We ran r²SCAN on CsKRb$_{3}$F$_{5}$ [Cm, #8] and found that its heat of formation is -2.9 eV per atom.

We ran PET-MAD-S 1.6 (machine-learned potential) on Al$_{6}$P$_{5}$As [P-4m2, #115] (remark: without LO-TO splitting) and found that its top zone-centre optical mode is 490 1/cm.

When Ga$_{2}$AlSb$_{3}$ [C222, #21] is calculated with rSCAN (remark: doubtful: it includes the strain energy of another functional's geometry), the heat of formation is -0.2 eV per atom.

When KMgSb [P4/nmm] is calculated with GGA-PBEsol, the bulk modulus is 24 GPa.

We ran r²SCAN on Sc$_{3}$InY$_{2}$N$_{6}$ [P3m1, #156] (remark: without LO-TO splitting) and found that its top zone-centre optical mode is 625 1/cm.

When SnGe$_{3}$O$_{4}$ [P1, #1] (+2.25% biaxial strain in (001), no Poisson relaxation) is calculated with rVV10 (remark: without LO-TO splitting), the top zone-centre optical mode is 525 1/cm.

We ran r2SCANh on ZrTiHf2O8 [C222] (on the lattice of ZrTiGe2O8) and found that its computed band gap is 4.8 eV.

When SrMgAgAl$_{2}$ [Imm2, #44] is calculated with HISS, the electronic density of states near the Fermi level (within about 0.2 eV) is 0.396 states/eV per atom.